Calculated properties

RbTl4Cl5 (space group No. 71) by r2SCAN+rVV10 -> mean Rb Bader volume 27.9 Å3, mean Tl Bader volume 32.5 Å3, mean Cl Bader volume 33.8 Å3
CoIr (space group Pmma) by DFT (r2SCAN) -> mean Co Bader volume 9.5 Å3, mean Ir Bader volume 15.8 Å3